DFT results

r2SCAN+rVV10 predicts that monoclinic Bi$_6$Se$_{13}$Sr$_4$ in #11 has an energy above the hull (EAH) of 0.0 meV per atom, an atomization energy per atom of 3.65 eV per atom, a theoretical density of 6.55 g/cm^3 and a formation enthalpy with spin-orbit coupling of -1.054 eV per atom.

r²SCAN predicts that SrZn6Si2 in P4/mmm has a DOS at E$_F$ of 0.20 per eV per atom.

r²SCAN gives cubic BGa$_2$Pt$_6$ in #225 a small-sphere absorption in water over the 400–700 nm range of 11 μm²/μm³ and a small-sphere absorption in water over the 700–1350 nm range of 2.0 μm²/μm³.

r²SCAN predicts that LiSmGe in P-62m has a bulk modulus B of 61 GPa.

r²SCAN predicts that orthorhombic Ca$_3$Pd$_6$Sn$_5$ in #59 has a resistivity–mean free path product along the worst axis of 31.9 ×10⁻¹⁶ Ω m².

r²SCAN gives monoclinic AgF$_5$Te in #15 a m$_h$* (11° from c) of 0.64 m0, a hole effective mass at 11° from the normal to the bc plane of 0.76 m0 and a b-axis hole effective mass of 4.1 m0.

r²SCAN predicts that trigonal Cu$_2$In$_3$ in #164 has a theoretical density of 8.13 g/cm^3.

r²SCAN predicts that tetragonal NiSi$_3$Sr in #107 has an average partial charge on strontium by Bader partitioning of 1.33 e, an average partial charge on nickel by Bader partitioning of -0.73 e and an average partial charge on silicon by Bader partitioning of -0.20 e.

r²SCAN gives Sc2Hf3TiN6 in C2/m a resistivity–mean free path product along the worst axis of 16.0 ×10⁻¹⁶ Ω m².

r²SCAN gives Au2SnAs in R-3m a G of 20.4 GPa, an E of 57.0 GPa, a Poisson's ratio σ of 0.40, a theoretical density of 11.5 g/cm^3, a bulk modulus −V(∂P/∂V) of 95.1 GPa and a universal anisotropy of 6.7.

r²SCAN predicts that the 119Sn Mössbauer spectrum of Ce1 Pd2 Sn2 in No. 11 has a ⟨δ⟩ relative to CaSnO$_3$ or SnO$_2$ of 1.73 mm/s.

r²SCAN gives monoclinic CaGa$_3$Ge in #8 an elastic stiffness constant C$_{46}$ of -11.0 GPa.

r²SCAN predicts that monoclinic CuKS$_3$Sc in #11 has a normalized first moment of the occupied S 3p projected density of states about E$_F$ of -2.25 eV.

r²SCAN predicts that tetragonal barium hydride chloride (BaHCl) in #129 has an average Bader volume per Ba atom of 26.2 Å^3, an average Bader volume per H atom of 12.1 Å^3 and an average Bader volume per Cl atom of 31.7 Å^3.

r²SCAN predicts that trigonal CaF$_6$MgZn in #163 has a G of 35.6 GPa, an E of 93.4 GPa, a Poisson's ratio σ of 0.31, a theoretical density of 3.54 g/cm^3, a bulk modulus −V(∂P/∂V) of 81.1 GPa and a universal anisotropy of 0.84.

r²SCAN gives tetragonal Hf$_3$Rh$_4$Zn in #123 a resistivity–mean free path product along the worst axis of 21.7 ×10⁻¹⁶ Ω m².

r²SCAN gives cubic BRh$_6$SiY$_2$ in #225 a colour parameter L* of 82, an a* of -5, a CIELAB b* of 4 and a C* of 7.

HSE06 gives monoclinic CaPb$_2$S$_4$Sn in #10 a theoretical E$_g$ (direct) of 0.48 eV, a theoretical fundamental gap including spin–orbit effects of 0.06 eV and a theoretical lowest direct energy gap with spin–orbit effects of 0.12 eV.

r²SCAN predicts that La4Pt3Au5 in Pm has an elastic stiffness constant C$_{46}$ of -0.8 GPa.

HSE06 predicts that Ce4ZrO10 in R-3m has a theoretical E$_g$ (direct) of 3.38 eV and a theoretical fundamental gap including spin–orbit effects of 3.25 eV.

r²SCAN gives tetragonal Al$_2$Cr$_2$FeMn in #99 a resistivity–mean free path product along the worst axis of 100 ×10⁻¹⁶ Ω m².

r²SCAN gives Sc12InAl3 in P4/mmm an E$_{form}$ of -0.28 eV per atom.

HSE06 gives cubic Ag$_3$CaFe$_4$O$_{12}$ in #204 a max. abs. magnetic moment per Fe atom (within atomic spheres) of 3.90 Bohr magnetons.

r2SCAN+rVV10 gives Al1 Bi2 K3 in No. 72 a mean atomic volume of 39.1 Å³ per atom.